Simulation summary

DFT (PBEsol) predicts that the (100) surface of ZrTiSi2 in Pmn21 (7.4 Å film) has a mean distance to the nearest neighbour of 2.487 Å, a distance between the film's outermost nuclei of 5.703 Å and a shortest distance between two atoms of 2.373 Å.

DFT (PBEsol) gives the (100) surface of PtPdSi2 in Pmn21 (3.5 Å film) a mean distance to the nearest neighbour of 2.407 Å, a distance between the film's outermost nuclei of 2.546 Å and a shortest distance between two atoms of 2.407 Å.

DFT (PBEsol) gives the (100) surface of WTaSi4 in No. 12 (8.0 Å film) a mean distance to the nearest neighbour of 2.560 Å, a distance between the film's outermost nuclei of 6.417 Å and a shortest distance between two atoms of 2.535 Å.

DFT (PBE) gives the (100) surface of AlLaO3 in No. 140 (10.8 Å film) a mean distance to the nearest neighbour of 1.986 Å, a distance between the film's outermost nuclei of 10.10 Å and a shortest distance between two atoms of 1.823 Å.

DFT (PBEsol) predicts that the (010) surface of LiC in No. 71 (21.7 Å film) has a mean distance to the nearest neighbour of 1.721 Å, a distance between the film's outermost nuclei of 20.37 Å and a shortest distance between two atoms of 1.257 Å.

DFT (PBEsol) gives the (11-20) surface of K2ClBr in No. 166 (9.0 Å film) a mean distance to the nearest neighbour of 3.073 Å, a distance between the film's outermost nuclei of 6.931 Å and a shortest distance between two atoms of 3.025 Å.

DFT (PBEsol) gives the (100) surface of orthorhombic NiGe (10.6 Å film) a mean distance to the nearest neighbour of 2.341 Å, a distance between the film's outermost nuclei of 9.869 Å and a shortest distance between two atoms of 2.304 Å.

DFT (PBEsol) gives the (311) surface of Nb (4.5 Å film) a mean distance to the nearest neighbour of 2.616 Å, a distance between the film's outermost nuclei of 3.429 Å and a shortest distance between two atoms of 2.593 Å.

PBE+D3(BJ) gives a 2D sheet of GaInSe3 in No. 160 (1 layer) a mean distance to the nearest neighbour of 2.508 Å, a height between the outermost atoms of 6.541 Å and a lattice constant a of 3.932 Å.

DFT (PBE) gives the (111) surface of cubic SnMg2 (7.9 Å film) a mean distance to the nearest neighbour of 2.883 Å, a distance between the film's outermost nuclei of 5.297 Å and a shortest distance between two atoms of 2.833 Å.

DFT (r2SCAN) gives the (10-10) surface of α-Ta2C in No. 164 (10.7 Å film) a mean distance to the nearest neighbour of 2.155 Å, a distance between the film's outermost nuclei of 9.449 Å and a shortest distance between two atoms of 2.099 Å.

DFT (PBE) gives the (100) surface of LaCoSi in P4/nmm (4.1 Å film) a mean distance to the nearest neighbour of 2.307 Å, a distance between the film's outermost nuclei of 2.148 Å and a shortest distance between two atoms of 2.248 Å.

r2SCAN+D3(BJ) predicts that a sheet of InSbSeTe2 in R3m (2 layers) has a mean distance to the nearest neighbour of 2.922 Å, a height between the outermost atoms of 16.77 Å and a mean spacing of the layers of 9.999 Å.

rev-vdW-DF2 gives a sheet of Sc2Ge2S5 in P-3m1 (1 layer) a mean distance to the nearest neighbour of 2.597 Å, a height between the outermost atoms of 12.14 Å and a lattice constant a of 3.762 Å.

DFT (PBEsol) gives the (11-20) surface of NbTaN2 in No. 187 (7.4 Å film) a mean distance to the nearest neighbour of 2.090 Å, a distance between the film's outermost nuclei of 5.859 Å and a shortest distance between two atoms of 1.998 Å.

DFT (PBEsol) gives the (110) surface of NaBi in P4/mmm (9.6 Å film) a mean distance to the nearest neighbour of 3.246 Å, a distance between the film's outermost nuclei of 7.600 Å and a shortest distance between two atoms of 3.141 Å.

DFT (PBEsol) predicts that the (100) surface of MnFe5 in P2/m (9.6 Å film) (remark: doubtful) has a mean distance to the nearest neighbour of 2.301 Å, a distance between the film's outermost nuclei of 8.542 Å and a shortest distance between two atoms of 2.130 Å.

DFT (PBEsol) gives the (11-20) surface of RhTi in No. 166 (8.8 Å film) a mean distance to the nearest neighbour of 2.552 Å, a distance between the film's outermost nuclei of 7.375 Å and a shortest distance between two atoms of 2.468 Å.

DFT (PBE) gives the (10-10) surface of CoIr in No. 194 (4.6 Å film) (remark: not the ground state) a mean distance to the nearest neighbour of 2.519 Å, a distance between the film's outermost nuclei of 3.360 Å and a shortest distance between two atoms of 2.519 Å.

DFT (PBEsol) gives the (100) surface of Cu2Sb-type MnAlGe in P4/nmm (5.8 Å film) a mean distance to the nearest neighbour of 2.487 Å, a distance between the film's outermost nuclei of 4.161 Å and a shortest distance between two atoms of 2.441 Å.

DFT (PBEsol) gives a 2D sheet of Mo2Te3Se a mean distance to the nearest neighbour of 2.629 Å, a height between the outermost atoms of 3.908 Å, a lattice constant a of 3.322 Å, a lattice constant b of 6.281 Å, a mean distance from Te to its 3 nearest neighbours of 2.761 Å and a mean distance from Se to its 3 nearest neighbours of 2.503 Å.

DFT (PBE) gives the (11-20) surface of hexagonal WC in P-6m2 (4.4 Å film) a mean distance to the nearest neighbour of 2.093 Å, a distance between the film's outermost nuclei of 2.712 Å and a shortest distance between two atoms of 2.053 Å.

DFT (PBE) gives the (100) surface of NbTi2N3 in No. 12 (12.9 Å film) a mean distance to the nearest neighbour of 2.072 Å, a distance between the film's outermost nuclei of 10.91 Å and a shortest distance between two atoms of 1.970 Å.

PBE+D3(BJ) gives a 2D sheet of WNbSe4 in No. 31 (1 layer) a mean distance to the nearest neighbour of 2.576 Å, a height between the outermost atoms of 3.825 Å, a lattice constant a of 3.207 Å and a lattice constant b of 6.043 Å.

DFT (PBE) predicts that the (100) surface of Al5PAs4 in Imm2 (8.0 Å film) has a mean distance to the nearest neighbour of 2.417 Å, a distance between the film's outermost nuclei of 6.570 Å and a shortest distance between two atoms of 2.339 Å.

DFT (PBE) gives the (11-20) surface of Ti2CN in No. 166 (6.1 Å film) a mean distance to the nearest neighbour of 2.009 Å, a distance between the film's outermost nuclei of 4.584 Å and a shortest distance between two atoms of 1.977 Å.

DFT (PBEsol) gives the (100) surface of Ru2YSi2 in No. 139 (4.1 Å film) a mean distance to the nearest neighbour of 2.452 Å, a distance between the film's outermost nuclei of 2.243 Å and a shortest distance between two atoms of 2.336 Å.

DFT (PBE) predicts that the (110) surface of GaAg2Li in No. 225 (6.8 Å film) has a mean distance to the nearest neighbour of 2.727 Å, a distance between the film's outermost nuclei of 4.767 Å and a shortest distance between two atoms of 2.680 Å.

DFT (PBE) predicts that the (11-20) surface of rhombohedral GeTe (6.3 Å film) has a mean distance to the nearest neighbour of 2.693 Å, a distance between the film's outermost nuclei of 4.077 Å and a shortest distance between two atoms of 2.573 Å.

DFT (PBE) predicts that the (100) surface of GaIn4As5 in No. 44 (4.3 Å film) has a mean distance to the nearest neighbour of 2.553 Å, a distance between the film's outermost nuclei of 2.846 Å and a shortest distance between two atoms of 2.430 Å.

DFT (PBE) gives the (001) surface of B1 GdN (10.0 Å film) a mean distance to the nearest neighbour of 2.364 Å, a distance between the film's outermost nuclei of 7.359 Å and a shortest distance between two atoms of 2.352 Å.

DFT (PBE) gives the (11-20) surface of PbSbAsO6 in P312 (7.8 Å film) a mean distance to the nearest neighbour of 1.916 Å, a distance between the film's outermost nuclei of 7.658 Å and a shortest distance between two atoms of 1.715 Å.